Calculated properties

rev-vdW-DF2 predicts that solid Mn(C2H12B2N)2 (C2H12B2N has SMILES [BH3-][N+]([BH3-])(C)C) (molecular crystal, space group I-42d, 4 formula units per primitive cell) has a ⟨Mn–B⟩ of 2.368 Å, a shortest B···H contact between neighbouring molecules of 2.86 Å, a closest intermolecular H···H contact of 2.43 Å, a shortest C···H contact between neighbouring molecules of 3.08 Å and a shortest Mn···C contact between neighbouring molecules of 4.40 Å.